| compound | space group | functional | remark | result |
|---|---|---|---|---|
| cubic ordered La₃Al₀.₅In₀.₅N | Fm3̄m | GGA-PBE | - | density of states within about 0.4 eV of the Fermi energy 0.578 states/eV per atom; modulus of rigidity (Hill average) 42.68 GPa; VRH Young's modulus 105.4 GPa; largest normal-mode wavenumber at the simulation cell's Brillouin-zone center 326.3 cm⁻¹; Hill-averaged Poisson ratio 0.235; longitudinal acoustic velocity (polycrystalline average) 4.457 km s⁻¹ |
| rhombohedral NbTi₂B₆ | R3̄m | GGA-PBE | - | density of states within about 0.4 eV of the Fermi energy 0.242 states/eV per atom; modulus of rigidity (Hill average) 237.7 GPa; VRH Young's modulus 549.8 GPa; largest normal-mode wavenumber at the simulation cell's Brillouin-zone center 872.1 cm⁻¹; Hill-averaged Poisson ratio 0.156; longitudinal acoustic velocity (polycrystalline average) 10.51 km s⁻¹ |
| trigonal HgCd₂La₃ | P3̄m1 | TPSS | - | density of states within about 0.4 eV of the Fermi energy 1.104 states/eV per atom |
| tetragonal ScLaAs₂ | P4/mmm | GGA-PBEsol | - | density of states within about 0.4 eV of the Fermi energy 0.182 states/eV per atom; modulus of rigidity (Hill average) 45.34 GPa; VRH Young's modulus 113.4 GPa; largest normal-mode wavenumber at the simulation cell's Brillouin-zone center 221.3 cm⁻¹; energy relative to the composition-weighted average of ScAs and LaAs in their Fm3̄m forms 161.9 meV atom⁻¹; Hill-averaged Poisson ratio 0.251 |
| Zr3TiN4 | Pm-3m | GGA-PBEsol | - | density of states within about 0.4 eV of the Fermi energy 0.391 states/eV per atom; modulus of rigidity (Hill average) 167.0 GPa; VRH Young's modulus 416.1 GPa; largest normal-mode wavenumber at the simulation cell's Brillouin-zone center 539.1 cm⁻¹; energy relative to the composition-weighted average of TiN and ZrN in their Fm3̄m forms 54.31 meV atom⁻¹; Hill-averaged Poisson ratio 0.245 |
| cubic PbBiAu₄ | F4̄3m | revPBE | - | density of states within about 0.4 eV of the Fermi energy 0.315 states/eV per atom |
| rock-salt SnAs | Fm3̄m | GGA-PBEsol | doubtful | density of states within about 0.4 eV of the Fermi energy 0.353 states/eV per atom; modulus of rigidity (Hill average) 37.81 GPa; VRH Young's modulus 96.91 GPa; Hill-averaged Poisson ratio 0.282; longitudinal acoustic velocity (polycrystalline average) 4.254 km s⁻¹; transverse wave speed cT in a polycrystalline solid 2.345 km s⁻¹ |
| Bi-V | - | rSCAN | - | density of states within about 0.4 eV of the Fermi energy 0.616 states/eV per atom |